Relaxed structures from a DFT study of C on Al's site at the threading edge (a-type) dislocation in AlN (P63mc)

They can include metastable forms and reference structures, such as a clean host or a free molecule. Learned potentials proposed many of the starting structures, and made any amorphous part.

The defect in the dipole's cell (Al339CN340, charge +1), relaxed in r2SCAN:
680
Lattice="26.4386 0 -0.0002 1.6211 26.9622 -0.0001 0 0 9.9566" pbc="T T T"
Al 18.152 19.453 0.014
Al 16.789 22.242 -0.001
Al 22.183 24.391 0.011
Al 18.591 24.708 0.002
C 19.511 22.291 0.136
N 19.696 22.152 1.437
N 9.004 9.069 1.819
N 22.251 16.2 1.84
N 23.649 18.912 1.826
N 22.121 0.119 1.9
N 18.861 0.19 1.905
N 25.427 0.221 1.901
N 2.321 0.4 1.898
N 15.53 0.413 1.895
N 5.645 0.585 1.897
N 12.215 0.609 1.898
N 8.934 0.682 1.898
N 20.527 2.816 1.896
N 23.752 2.804 1.896
N 0.586 2.904 1.897
N 17.284 2.92 1.898
N 3.905 3.079 1.897
N 13.975 3.118 1.897
N 7.267 3.3 1.899
N 10.618 3.331 1.9
N 18.984 5.533 1.893
N 22.157 5.471 1.891
N 25.339 5.495 1.891
N 2.124 5.614 1.895
N 15.778 5.672 1.898
N 5.417 5.831 1.902
N 12.489 5.905 1.905
N 8.987 6.257 1.929
N 20.656 8.198 1.883
N 23.716 8.167 1.882
N 26.773 8.24 1.881
N 17.622 8.322 1.884
N 3.343 8.424 1.878
N 14.647 8.521 1.88
N 6.234 8.713 1.856
N 11.785 8.802 1.853
N 22.207 10.88 1.874
N 25.196 10.903 1.872
N 19.234 10.995 1.878
N 1.708 11.076 1.874
N 16.309 11.211 1.881
N 4.614 11.335 1.87
N 13.405 11.431 1.871
N 7.504 11.61 1.855
N 10.501 11.643 1.855
N 20.752 13.639 1.869
N 23.705 13.558 1.862
N 26.629 13.723 1.869
N 17.865 13.917 1.883
N 3.09 13.986 1.873
N 14.941 14.103 1.877
N 6.011 14.219 1.868
N 9.005 14.314 1.867
N 12.005 14.27 1.87
N 25.137 16.339 1.856
N 1.568 16.642 1.874
N 19.426 16.628 1.886
N 16.478 16.788 1.881
N 4.501 16.857 1.874
N 13.52 16.927 1.879
N 7.494 16.977 1.874
N 10.515 16.998 1.875
N 21.091 19.332 1.896
N 26.398 19.281 1.872
N 18.092 19.442 1.871
N 2.899 19.489 1.878
N 5.921 19.621 1.879
N 15.099 19.581 1.886
N 8.985 19.68 1.88
N 12.054 19.665 1.882
N 24.06 21.747 1.906
N 27.379 22.017 1.895
N 4.168 22.196 1.891
N 16.793 22.192 1.88
N 7.359 22.308 1.888
N 10.526 22.343 1.887
N 13.674 22.298 1.886
N 22.086 24.374 1.893
N 25.462 24.483 1.909
N 2.376 24.694 1.899
N 18.664 24.7 1.896
N 5.674 24.869 1.895
N 15.387 24.878 1.897
N 8.927 24.974 1.894
N 12.153 24.978 1.894
Al 22.248 17.914 2.448
Al 18.301 21.201 2.392
Al 20.299 23.76 2.356
Al 22.136 1.945 2.476
Al 18.89 2.017 2.475
Al 25.409 2.026 2.476
Al 2.28 2.193 2.476
Al 15.587 2.214 2.475
Al 5.616 2.386 2.476
Al 12.259 2.417 2.475
Al 8.944 2.497 2.475
Al 20.558 4.623 2.477
Al 23.752 4.61 2.476
Al 0.537 4.701 2.477
Al 17.352 4.728 2.477
Al 3.808 4.867 2.48
Al 14.087 4.913 2.478
Al 7.15 5.083 2.505
Al 10.716 5.131 2.493
Al 19.1 7.334 2.48
Al 22.178 7.271 2.478
Al 25.268 7.293 2.478
Al 1.905 7.406 2.481
Al 16.056 7.471 2.482
Al 4.916 7.6 2.483
Al 13.081 7.671 2.482
Al 7.768 7.912 2.485
Al 10.281 7.974 2.494
Al 20.69 9.99 2.478
Al 23.709 9.957 2.477
Al 26.721 10.033 2.477
Al 17.707 10.122 2.48
Al 3.245 10.221 2.476
Al 14.777 10.325 2.477
Al 6.15 10.494 2.471
Al 11.88 10.572 2.473
Al 9.011 10.767 2.47
Al 22.211 12.656 2.475
Al 25.208 12.679 2.474
Al 19.239 12.781 2.479
Al 1.713 12.866 2.474
Al 16.339 13.017 2.477
Al 4.62 13.125 2.472
Al 13.42 13.216 2.475
Al 7.529 13.361 2.475
Al 10.494 13.391 2.476
Al 23.727 15.311 2.471
Al 20.737 15.405 2.478
Al 26.652 15.5 2.472
Al 17.89 15.723 2.477
Al 3.1 15.778 2.474
Al 14.955 15.891 2.478
Al 6.027 15.992 2.475
Al 11.998 16.041 2.477
Al 9.008 16.082 2.476
Al 25.116 18.094 2.467
Al 1.498 18.433 2.476
Al 19.544 18.451 2.48
Al 4.447 18.64 2.476
Al 16.551 18.567 2.483
Al 13.548 18.707 2.478
Al 7.467 18.756 2.475
Al 10.513 18.776 2.475
Al 22.765 20.42 2.463
Al 25.863 21.008 2.464
Al 2.621 21.256 2.469
Al 5.797 21.4 2.472
Al 12.082 21.449 2.474
Al 15.196 21.362 2.478
Al 8.95 21.464 2.473
Al 23.843 23.545 2.483
Al 27.209 23.794 2.476
Al 4.071 23.979 2.473
Al 16.966 23.973 2.479
Al 7.323 24.096 2.473
Al 10.535 24.134 2.473
Al 13.737 24.089 2.474
Al 22.106 26.243 2.477
Al 25.423 26.299 2.477
Al 2.319 26.484 2.476
Al 18.762 26.486 2.477
Al 5.64 26.661 2.474
Al 15.447 26.676 2.474
Al 8.925 26.774 2.473
Al 12.176 26.78 2.473
N 7.735 7.831 4.341
N 10.309 7.869 4.343
N 9.015 10.737 4.327
N 23.734 15.286 4.344
N 22.24 17.856 4.308
N 25.102 18.084 4.334
N 18.396 21.222 4.292
N 20.33 23.713 4.274
N 18.888 2.028 4.387
N 22.134 1.955 4.389
N 25.409 2.049 4.386
N 2.281 2.222 4.386
N 15.59 2.228 4.387
N 5.623 2.414 4.39
N 12.261 2.435 4.39
N 8.948 2.518 4.39
N 20.559 4.629 4.381
N 23.751 4.62 4.381
N 0.534 4.717 4.381
N 17.356 4.736 4.383
N 3.806 4.889 4.385
N 14.096 4.927 4.386
N 7.18 5.122 4.391
N 10.717 5.152 4.393
N 19.105 7.327 4.372
N 22.178 7.269 4.372
N 25.265 7.293 4.371
N 1.894 7.4 4.368
N 16.073 7.456 4.37
N 4.889 7.578 4.362
N 13.116 7.639 4.363
N 23.71 9.948 4.365
N 20.686 9.978 4.367
N 26.728 10.02 4.364
N 17.7 10.102 4.368
N 3.253 10.202 4.363
N 14.774 10.301 4.367
N 6.158 10.467 4.353
N 11.879 10.541 4.353
N 22.206 12.641 4.359
N 25.22 12.663 4.357
N 1.73 12.848 4.361
N 19.221 12.758 4.365
N 16.326 12.993 4.369
N 4.637 13.104 4.36
N 13.411 13.195 4.363
N 7.542 13.342 4.35
N 10.491 13.372 4.351
N 20.714 15.373 4.355
N 26.662 15.486 4.355
N 17.876 15.698 4.371
N 3.112 15.76 4.363
N 14.95 15.878 4.371
N 6.038 15.978 4.361
N 11.994 16.03 4.363
N 9.011 16.072 4.36
N 1.487 18.417 4.364
N 19.522 18.409 4.375
N 4.443 18.632 4.368
N 16.571 18.571 4.38
N 13.556 18.704 4.372
N 7.468 18.753 4.368
N 10.516 18.775 4.369
N 22.661 20.521 4.382
N 25.817 21.024 4.394
N 2.602 21.265 4.385
N 5.791 21.409 4.379
N 15.238 21.367 4.384
N 8.953 21.472 4.377
N 12.098 21.455 4.378
N 23.806 23.582 4.408
N 27.193 23.821 4.392
N 4.066 24.002 4.386
N 16.998 23.975 4.39
N 7.325 24.114 4.383
N 10.543 24.147 4.382
N 13.753 24.099 4.383
N 22.099 26.241 4.4
N 25.418 26.323 4.394
N 2.318 26.514 4.388
N 18.775 26.491 4.388
N 5.643 26.689 4.387
N 15.456 26.689 4.387
N 8.931 26.795 4.386
N 12.182 26.796 4.386
Al 5.409 5.843 4.941
Al 12.504 5.913 4.936
Al 8.994 6.318 4.862
Al 9.008 9.011 4.94
Al 18.861 0.23 4.965
Al 22.133 0.151 4.968
Al 25.437 0.255 4.965
Al 2.326 0.433 4.965
Al 15.527 0.442 4.967
Al 5.648 0.612 4.962
Al 12.212 0.632 4.962
Al 8.934 0.703 4.96
Al 20.529 2.839 4.964
Al 23.759 2.83 4.963
Al 0.591 2.933 4.962
Al 17.282 2.948 4.961
Al 3.907 3.109 4.96
Al 13.974 3.144 4.959
Al 7.268 3.332 4.953
Al 10.617 3.355 4.953
Al 18.989 5.544 4.961
Al 22.16 5.484 4.962
Al 25.339 5.51 4.961
Al 2.119 5.63 4.957
Al 15.788 5.683 4.955
Al 20.657 8.194 4.965
Al 23.717 8.167 4.964
Al 26.773 8.238 4.964
Al 17.625 8.312 4.965
Al 3.34 8.412 4.963
Al 14.654 8.502 4.963
Al 6.238 8.683 4.954
Al 11.78 8.761 4.955
Al 22.206 10.868 4.967
Al 25.204 10.891 4.965
Al 19.225 10.975 4.968
Al 1.721 11.06 4.963
Al 16.299 11.186 4.965
Al 4.629 11.313 4.96
Al 13.394 11.404 4.963
Al 7.519 11.581 4.959
Al 10.492 11.613 4.96
Al 23.713 13.538 4.966
Al 20.741 13.612 4.969
Al 26.644 13.706 4.963
Al 17.849 13.882 4.966
Al 3.109 13.963 4.962
Al 14.927 14.077 4.967
Al 6.028 14.197 4.962
Al 11.992 14.248 4.965
Al 9.007 14.297 4.962
Al 22.25 16.167 4.961
Al 25.138 16.323 4.962
Al 1.578 16.618 4.964
Al 19.414 16.569 4.969
Al 4.51 16.839 4.966
Al 16.473 16.761 4.975
Al 13.511 16.909 4.97
Al 7.497 16.965 4.965
Al 10.511 16.986 4.966
Al 23.599 18.893 4.953
Al 21.129 19.149 4.998
Al 26.369 19.254 4.971
Al 18.122 19.432 4.983
Al 2.884 19.474 4.971
Al 5.915 19.615 4.968
Al 15.101 19.565 4.974
Al 8.982 19.677 4.967
Al 12.052 19.659 4.969
Al 24.041 21.75 4.97
Al 27.367 22.027 4.969
Al 19.859 22.104 5.019
Al 4.163 22.208 4.968
Al 16.838 22.186 4.967
Al 7.357 22.318 4.966
Al 10.526 22.35 4.966
Al 13.681 22.304 4.971
Al 22.094 24.409 4.964
Al 25.472 24.517 4.971
Al 2.379 24.722 4.968
Al 18.686 24.714 4.956
Al 5.676 24.892 4.966
Al 15.387 24.896 4.966
Al 8.927 24.992 4.964
Al 12.152 24.994 4.964
N 6.234 8.713 6.834
N 11.785 8.802 6.832
N 9.004 9.069 6.797
N 4.614 11.335 6.848
N 13.405 11.431 6.849
N 7.504 11.61 6.834
N 10.501 11.643 6.833
N 20.752 13.636 6.847
N 23.707 13.554 6.84
N 26.629 13.724 6.847
N 6.011 14.219 6.847
N 9.005 14.314 6.845
N 12.005 14.271 6.848
N 22.255 16.19 6.817
N 25.136 16.341 6.834
N 23.648 18.923 6.807
N 26.401 19.283 6.85
N 20 21.972 6.77
N 22.116 0.115 6.887
N 18.863 0.196 6.881
N 25.425 0.22 6.88
N 2.321 0.4 6.876
N 15.538 0.402 6.879
N 5.645 0.585 6.876
N 12.219 0.605 6.875
N 8.936 0.681 6.877
N 20.526 2.816 6.875
N 23.751 2.803 6.876
N 0.586 2.904 6.875
N 17.284 2.92 6.877
N 3.905 3.079 6.875
N 13.977 3.114 6.876
N 7.267 3.299 6.877
N 10.62 3.329 6.878
N 18.983 5.533 6.871
N 22.157 5.471 6.869
N 25.339 5.495 6.87
N 2.124 5.614 6.874
N 15.779 5.672 6.876
N 5.417 5.831 6.88
N 12.49 5.904 6.883
N 8.987 6.257 6.907
N 20.656 8.197 6.861
N 23.716 8.167 6.86
N 26.773 8.24 6.859
N 17.622 8.322 6.862
N 3.343 8.424 6.856
N 14.647 8.521 6.858
N 22.207 10.879 6.852
N 25.196 10.902 6.85
N 19.234 10.993 6.856
N 1.708 11.076 6.852
N 16.309 11.211 6.859
N 17.863 13.914 6.862
N 3.09 13.986 6.852
N 14.941 14.105 6.857
N 1.568 16.642 6.853
N 19.419 16.614 6.869
N 16.482 16.794 6.865
N 4.502 16.858 6.852
N 13.521 16.929 6.857
N 7.494 16.977 6.852
N 10.516 16.999 6.853
N 21.102 19.243 6.866
N 2.899 19.489 6.856
N 18.112 19.479 6.882
N 5.922 19.621 6.858
N 15.105 19.58 6.862
N 8.987 19.68 6.859
N 12.058 19.665 6.861
N 24.05 21.746 6.885
N 27.375 22.016 6.874
N 4.168 22.196 6.869
N 16.865 22.168 6.872
N 7.361 22.308 6.867
N 10.531 22.342 6.867
N 13.691 22.295 6.869
N 22.048 24.365 6.919
N 25.456 24.482 6.888
N 2.375 24.693 6.877
N 18.711 24.664 6.874
N 5.674 24.868 6.873
N 15.398 24.87 6.869
N 8.928 24.974 6.872
N 12.157 24.976 6.871
Al 6.151 10.494 7.449
Al 9.011 10.767 7.448
Al 23.731 15.306 7.449
Al 26.652 15.502 7.45
Al 22.266 17.897 7.446
Al 25.116 18.099 7.442
Al 22.713 20.433 7.435
Al 25.853 21.008 7.44
Al 2.619 21.256 7.447
Al 18.452 21.255 7.433
Al 5.797 21.4 7.45
Al 15.234 21.361 7.44
Al 23.823 23.546 7.447
Al 16.986 23.964 7.433
Al 13.744 24.088 7.449
Al 22.091 26.225 7.446
Al 18.778 26.46 7.442
Al 15.451 26.669 7.449
Al 22.133 1.941 7.453
Al 18.89 2.014 7.454
Al 25.408 2.025 7.454
Al 2.28 2.193 7.455
Al 15.591 2.208 7.452
Al 5.616 2.386 7.454
Al 12.26 2.414 7.452
Al 8.944 2.496 7.453
Al 20.557 4.622 7.455
Al 23.751 4.609 7.455
Al 0.536 4.7 7.456
Al 17.352 4.727 7.455
Al 3.808 4.867 7.458
Al 14.088 4.911 7.456
Al 7.151 5.083 7.483
Al 10.717 5.13 7.47
Al 19.1 7.334 7.458
Al 22.178 7.271 7.457
Al 25.268 7.293 7.457
Al 1.905 7.406 7.459
Al 16.056 7.47 7.46
Al 4.916 7.6 7.461
Al 13.081 7.67 7.461
Al 7.768 7.912 7.464
Al 10.281 7.974 7.473
Al 20.69 9.99 7.457
Al 23.709 9.956 7.455
Al 26.722 10.032 7.455
Al 17.706 10.121 7.459
Al 3.245 10.221 7.454
Al 14.776 10.325 7.456
Al 11.88 10.572 7.451
Al 22.211 12.654 7.453
Al 25.21 12.677 7.452
Al 19.239 12.78 7.458
Al 1.714 12.867 7.452
Al 16.338 13.016 7.456
Al 4.62 13.125 7.451
Al 13.421 13.217 7.454
Al 7.53 13.361 7.453
Al 10.495 13.391 7.454
Al 20.738 15.402 7.456
Al 17.888 15.72 7.46
Al 3.1 15.778 7.452
Al 14.957 15.896 7.457
Al 6.028 15.992 7.454
Al 11.999 16.042 7.455
Al 9.008 16.082 7.454
Al 1.499 18.433 7.454
Al 19.546 18.44 7.459
Al 4.448 18.64 7.454
Al 16.568 18.586 7.458
Al 13.555 18.709 7.455
Al 7.468 18.756 7.453
Al 10.515 18.777 7.453
Al 12.092 21.449 7.451
Al 8.952 21.464 7.451
Al 20.281 23.619 7.458
Al 27.205 23.794 7.451
Al 4.071 23.979 7.451
Al 7.323 24.096 7.451
Al 10.538 24.133 7.451
Al 25.419 26.296 7.454
Al 2.318 26.484 7.454
Al 5.64 26.661 7.452
Al 8.926 26.773 7.451
Al 12.178 26.778 7.45
N 25.264 7.292 9.349
N 1.894 7.4 9.346
N 16.073 7.455 9.348
N 4.889 7.578 9.34
N 13.117 7.64 9.341
N 7.735 7.831 9.319
N 10.31 7.87 9.321
N 23.709 9.948 9.343
N 20.686 9.979 9.345
N 26.727 10.02 9.342
N 17.7 10.103 9.347
N 3.253 10.202 9.341
N 14.775 10.303 9.345
N 6.158 10.467 9.332
N 11.88 10.542 9.331
N 9.016 10.738 9.305
N 22.206 12.643 9.338
N 25.219 12.663 9.336
N 1.731 12.847 9.339
N 19.221 12.76 9.343
N 16.329 12.998 9.348
N 4.637 13.103 9.339
N 13.414 13.199 9.342
N 7.542 13.342 9.329
N 10.492 13.373 9.329
N 23.733 15.288 9.323
N 20.714 15.378 9.334
N 26.665 15.483 9.333
N 3.113 15.759 9.342
N 14.957 15.888 9.349
N 6.039 15.978 9.339
N 11.998 16.031 9.342
N 9.013 16.072 9.338
N 22.229 17.864 9.309
N 25.111 18.077 9.31
N 1.491 18.416 9.343
N 4.445 18.632 9.347
N 7.469 18.753 9.347
N 10.518 18.775 9.348
N 22.128 1.946 9.366
N 18.886 2.014 9.368
N 25.407 2.047 9.364
N 2.281 2.222 9.364
N 15.593 2.226 9.363
N 5.623 2.414 9.368
N 12.26 2.438 9.367
N 8.947 2.518 9.368
N 20.557 4.625 9.36
N 23.749 4.617 9.359
N 0.533 4.717 9.359
N 17.357 4.733 9.361
N 3.806 4.889 9.363
N 14.097 4.927 9.364
N 7.179 5.123 9.37
N 10.716 5.153 9.37
N 19.105 7.327 9.351
N 22.178 7.268 9.35
N 17.885 15.712 9.353
N 19.545 18.453 9.354
N 16.594 18.606 9.356
N 13.564 18.707 9.352
N 22.704 20.495 9.357
N 25.83 21.021 9.372
N 2.606 21.264 9.363
N 5.792 21.409 9.357
N 15.247 21.369 9.351
N 18.534 21.422 9.418
N 8.953 21.471 9.355
N 12.099 21.454 9.355
N 20.071 23.445 9.424
N 23.824 23.565 9.38
N 27.198 23.819 9.369
N 4.067 24.002 9.364
N 16.943 24 9.354
N 7.324 24.114 9.361
N 10.54 24.147 9.359
N 13.742 24.102 9.36
N 22.074 26.198 9.375
N 25.416 26.317 9.372
N 2.317 26.514 9.367
N 18.775 26.465 9.36
N 5.643 26.689 9.365
N 15.447 26.698 9.363
N 8.93 26.795 9.364
N 12.18 26.798 9.364
Al 8.995 6.318 9.84
Al 22.132 0.143 9.941
Al 18.851 0.213 9.946
Al 25.438 0.254 9.943
Al 2.327 0.433 9.943
Al 15.521 0.442 9.939
Al 5.647 0.613 9.94
Al 12.207 0.638 9.94
Al 8.932 0.704 9.939
Al 20.526 2.835 9.942
Al 23.757 2.826 9.941
Al 0.591 2.933 9.94
Al 17.282 2.946 9.94
Al 3.907 3.109 9.938
Al 13.973 3.144 9.936
Al 7.267 3.332 9.931
Al 10.616 3.357 9.931
Al 18.989 5.543 9.939
Al 22.159 5.483 9.941
Al 25.338 5.509 9.939
Al 2.118 5.629 9.935
Al 15.789 5.683 9.933
Al 5.409 5.843 9.919
Al 12.504 5.914 9.914
Al 20.657 8.195 9.943
Al 23.717 8.166 9.942
Al 26.773 8.237 9.942
Al 17.625 8.313 9.943
Al 3.34 8.412 9.941
Al 14.654 8.503 9.942
Al 6.238 8.683 9.932
Al 11.781 8.762 9.933
Al 9.008 9.011 9.919
Al 22.206 10.868 9.945
Al 25.204 10.891 9.944
Al 19.225 10.977 9.946
Al 1.721 11.059 9.942
Al 16.3 11.189 9.943
Al 4.629 11.312 9.939
Al 13.395 11.406 9.941
Al 7.519 11.581 9.937
Al 10.493 11.614 9.938
Al 23.712 13.539 9.945
Al 20.741 13.616 9.947
Al 26.645 13.705 9.942
Al 17.853 13.89 9.944
Al 3.109 13.963 9.94
Al 14.93 14.082 9.945
Al 6.028 14.197 9.941
Al 11.993 14.249 9.943
Al 9.008 14.297 9.94
Al 22.249 16.172 9.941
Al 25.141 16.32 9.94
Al 1.579 16.617 9.942
Al 19.427 16.594 9.942
Al 4.511 16.839 9.944
Al 16.482 16.776 9.949
Al 13.513 16.911 9.948
Al 7.498 16.965 9.943
Al 10.512 16.986 9.944
Al 23.608 18.886 9.92
Al 26.373 19.252 9.948
Al 2.886 19.474 9.949
Al 5.916 19.615 9.946
Al 8.983 19.677 9.945
Al 12.054 19.658 9.946
Al 24.052 21.727 9.937
Al 27.372 22.025 9.945
Al 4.165 22.208 9.946
Al 7.358 22.318 9.944
Al 10.525 22.35 9.943
Al 13.677 22.306 9.943
Al 25.485 24.512 9.948
Al 2.382 24.722 9.946
Al 5.676 24.892 9.944
Al 15.36 24.912 9.945
Al 8.926 24.992 9.942
Al 12.145 24.996 9.942
Al 21.155 19.246 9.951
Al 15.107 19.573 9.954
